At the r2SCAN+U level, monoclinic MoIn2O5 (C2/c) shows a net moment of 0.05 μB/atom. At the r2SCAN+rVV10 level, triclinic BiLa4SbO10 (P-1) (spin-restricted) shows a volume of 15.7 Å³/atom. At the DFT-LDA level, cubic MnS2 (Pa-3) shows a net moment of 0.33 μB/atom. At the HSE06 hybrid DFT level, monoclinic Mo12CoZn7Cd4O48 (C2) (remark: the magnetic order is undecided) shows a net moment of 0.04 μB/atom. At the r2SCAN meta-GGA level, cubic BiWTa6 (Pm-3) shows a net moment of 0.00 μB/atom. According to r2SCAN meta-GGA, orthorhombic Zn2NiCo2Y (Cmmm) has an energy of formation of -0.18 eV/atom. According to r2SCAN+rVV10, monoclinic Cd3TeO5 (P21) has a volume of 13.9 Å³/atom. At the r2SCAN meta-GGA level, Hf3B (R-3m) shows a volume of 17.7 Å³/atom.